Q: What does r²SCAN+rVV10 give for a shorted capacitor of wurtzite Al0.67Sc0.33N (0001) between Pt(111) electrodes (8 cation planes thick, ordered alloy with zigzag chains of the rarer cation, fcc Pt strained to fit the film, abrupt single-domain model, with 1 N removed and 1 O added for each outermost cation at its top interface, polarized toward the top interface, at the interface that the polarization points away from) (remark: not checked against measurements)?
A: The number of contacts per unit area between film N and electrode Pt atoms is 10.9 per nm², the min. contact length (film N to electrode Pt) is 2.10 Å, the average length of interfacial contacts between N atoms of the film and Pt atoms of the electrode is 2.15 Å, the number of contacts per unit area between film Sc and electrode Pt atoms is 14.5 per nm², the min. contact length (film Sc to electrode Pt) is 2.62 Å and the average length of interfacial contacts between Sc atoms of the film and Pt atoms of the electrode is 3.28 Å.